Computed values

* MnRh2Ga4 (P4/mmm), neutral Rh-on-Ga antisite, 28-atom cell: DFT-r2SCAN mean outward relaxation of the nearest neighbours around the defect 0.015 angstrom, greatest distance moved by any host atom 0.145 angstrom
* CoAgCu6 (P4/mmm), neutral Co-on-Cu antisite (next to 4 Co and 8 Cu), 32-atom cell: DFT-r2SCAN mean outward relaxation of the nearest neighbours around the defect -0.005 angstrom, greatest distance moved by any host atom 0.043 angstrom
* Nb3Mn5Co3Al (P3m1, trigonal), neutral aluminum-on-niobium antisite (Al_Nb) (next to 3 Al, 6 Co, 6 Mn and 1 Nb), 36-atom supercell: DFT-PBEsol mean outward relaxation of the nearest neighbours around the defect -0.018 angstrom, greatest distance moved by any host atom 0.051 angstrom
* Cd3HgZn2Se6 (Cm, monoclinic), neutral selenium vacancy (V_Se) (next to 1 Cd, 1 Hg and 2 Zn), 36-atom supercell: DFT-HSE06 mean outward relaxation of the nearest neighbours around the defect -0.089 angstrom, greatest distance moved by any host atom 1.311 angstrom
* PbTe2 (Pa-3, cubic), neutral lead vacancy (V_Pb), 24-atom supercell: DFT-r2SCAN mean outward relaxation of the nearest neighbours around the defect -0.043 angstrom, greatest distance moved by any host atom 0.048 angstrom
* Sr2Cu (C2/m, monoclinic), neutral copper vacancy (V_Cu), 36-atom supercell: DFT-r2SCAN mean outward relaxation of the nearest neighbours around the defect 0.212 angstrom, greatest distance moved by any host atom 0.241 angstrom
* Ca2MgPAs (Cmc21, orthorhombic), neutral arsenic-on-phosphorus antisite (As_P), 30-atom supercell: DFT-r2SCAN mean outward relaxation of the nearest neighbours around the defect 0.038 angstrom, greatest distance moved by any host atom 0.047 angstrom
* Ta3NbTi2C6 (P3m1, trigonal), neutral titanium vacancy (V_Ti) (site 1 of 2), 48-atom supercell: DFT-r2SCAN mean outward relaxation of the nearest neighbours around the defect 0.060 angstrom, greatest distance moved by any host atom 0.082 angstrom
* YC2 (C2/m, monoclinic), neutral carbon vacancy (V_C) (next to 2 C), 24-atom supercell: DFT-r2SCAN mean outward relaxation of the nearest neighbours around the defect 0.274 angstrom, greatest distance moved by any host atom 0.614 angstrom
* In3GaAl4Sb8 (Pm, monoclinic), neutral indium vacancy (V_In) (site 3 of 3), 32-atom supercell: DFT-r2SCAN mean outward relaxation of the nearest neighbours around the defect -0.270 angstrom, greatest distance moved by any host atom 0.397 angstrom
* Ta2W2S7Te (P1, triclinic), neutral sulfur vacancy (V_S) (site 2 of 7), 24-atom supercell: r2SCAN+D3(BJ) mean outward relaxation of the nearest neighbours around the defect -0.103 angstrom, greatest distance moved by any host atom 0.137 angstrom
* FeCo2Ga4 (I4/mmm, tetragonal), neutral cobalt-on-iron antisite (Co_Fe), 28-atom supercell: DFT-r2SCAN (remark: doubtful) mean outward relaxation of the nearest neighbours around the defect -0.002 angstrom, greatest distance moved by any host atom 0.022 angstrom
* ScRh2Si (I4/mmm, tetragonal), neutral scandium vacancy (V_Sc), 32-atom supercell: DFT-r2SCAN mean outward relaxation of the nearest neighbours around the defect -0.089 angstrom, greatest distance moved by any host atom 0.092 angstrom
* NbMo3S4Se4 (P-6m2, hexagonal), neutral selenium vacancy (V_Se) (next to 3 Mo), 36-atom supercell: r2SCAN+D3(BJ) mean outward relaxation of the nearest neighbours around the defect -0.006 angstrom, greatest distance moved by any host atom 0.074 angstrom
* BaCaGeS4 (P21/m, monoclinic), neutral germanium-on-calcium antisite (Ge_Ca), 56-atom supercell: DFT-r2SCAN mean outward relaxation of the nearest neighbours around the defect 0.031 angstrom, greatest distance moved by any host atom 0.397 angstrom
* Ga4AlP3Sb2 (Cm, monoclinic), neutral phosphorus-on-gallium antisite (P_Ga) (site 2 of 4), 30-atom supercell: DFT-r2SCAN mean outward relaxation of the nearest neighbours around the defect 0.058 angstrom, greatest distance moved by any host atom 0.263 angstrom
* Ti3AuH3 (Pm-3n, cubic), neutral gold vacancy (V_Au), 28-atom supercell: DFT-r2SCAN mean outward relaxation of the nearest neighbours around the defect -0.051 angstrom, greatest distance moved by any host atom 0.293 angstrom
* Li4Fe3CoO8 (C2/m), neutral Li-on-Fe antisite (site 2 of 2), 32-atom cell: DFT-PBEsol mean outward relaxation of the nearest neighbours around the defect 0.003 angstrom, greatest distance moved by any host atom 0.142 angstrom
* HfZr5N3 (Cmmm, orthorhombic), neutral zirconium vacancy (V_Zr) (site 2 of 4), 36-atom supercell: DFT-r2SCAN mean outward relaxation of the nearest neighbours around the defect 0.045 angstrom, greatest distance moved by any host atom 0.101 angstrom
* Ti8Sn (I4/mmm, tetragonal), neutral titanium vacancy (V_Ti) (next to 2 Sn and 10 Ti), 27-atom supercell: DFT-r2SCAN mean outward relaxation of the nearest neighbours around the defect 0.037 angstrom, greatest distance moved by any host atom 0.209 angstrom
* Ti2Ru3Ga (P-3m1, trigonal), neutral titanium-on-gallium antisite (Ti_Ga), 36-atom supercell: DFT-r2SCAN (remark: doubtful: the result may have an error that comes from the set-up or the analysis) mean outward relaxation of the nearest neighbours around the defect 0.008 angstrom
* NaYP2S6 (P-1, triclinic), neutral sulfur vacancy (V_S) (site 3 of 6), 40-atom supercell: DFT-HSE06 mean outward relaxation of the nearest neighbours around the defect -0.291 angstrom, greatest distance moved by any host atom 0.333 angstrom
* W3MoS4Se2Te2 (P3m1), neutral S vacancy (site 4 of 4), 36-atom cell: r2SCAN+rVV10 mean outward relaxation of the nearest neighbours around the defect -0.007 angstrom, greatest distance moved by any host atom 0.079 angstrom
* V2PdCu (P4/mmm), neutral Cu vacancy, 32-atom cell: DFT-r2SCAN mean outward relaxation of the nearest neighbours around the defect -0.023 angstrom, greatest distance moved by any host atom 0.071 angstrom
* Sc2HfPd3Ge3 (Amm2, orthorhombic), neutral germanium-on-scandium antisite (Ge_Sc), 36-atom supercell: DFT-r2SCAN mean outward relaxation of the nearest neighbours around the defect 0.016 angstrom, greatest distance moved by any host atom 0.615 angstrom
* AgCu7 (Cmmm, orthorhombic), neutral silver-on-copper antisite (Ag_Cu) (site 3 of 3), 32-atom supercell: DFT-r2SCAN mean outward relaxation of the nearest neighbours around the defect 0.056 angstrom, greatest distance moved by any host atom 0.079 angstrom
* CaPd2Zn2 (I4/mmm), neutral Pd vacancy (4-fold site), 30-atom cell: DFT-r2SCAN mean outward relaxation of the nearest neighbours around the defect -0.143 angstrom, greatest distance moved by any host atom 0.147 angstrom
* TaMoS2Se2 (P3m1), neutral Mo-on-Se antisite (site 1 of 4), 36-atom cell: r2SCAN+rVV10 mean outward relaxation of the nearest neighbours around the defect -0.226 angstrom, greatest distance moved by any host atom 0.249 angstrom
* Cs2Al2P2O9 (P-1, triclinic), neutral phosphorus vacancy (V_P), 45-atom supercell: DFT-r2SCAN mean outward relaxation of the nearest neighbours around the defect -0.342 angstrom, greatest distance moved by any host atom 1.576 angstrom
* Sn3GeS3Se5 (P3m1, trigonal), neutral tin-on-sulfur antisite (Sn_S) (site 1 of 3), 48-atom supercell: r2SCAN+rVV10 mean outward relaxation of the nearest neighbours around the defect 0.245 angstrom, greatest distance moved by any host atom 1.058 angstrom
* Mg5Au6Ga (C2/m, monoclinic), neutral gallium-on-magnesium antisite (Ga_Mg) (next to 8 Au), 24-atom supercell: DFT-r2SCAN mean outward relaxation of the nearest neighbours around the defect -0.057 angstrom, greatest distance moved by any host atom 0.157 angstrom
* Mn6B2Si (Immm, orthorhombic), neutral silicon vacancy (V_Si) (10-fold site), 36-atom supercell: DFT-r2SCAN mean outward relaxation of the nearest neighbours around the defect -0.023 angstrom, greatest distance moved by any host atom 0.102 angstrom